Computed values

At the r²SCAN level, Al2LuLaO6 (space group P4/mmm, tetragonal) (P = 5 GPa) (remark: doubtful) shows a hole mass (harmonic mean over directions) of 0.862 m_e.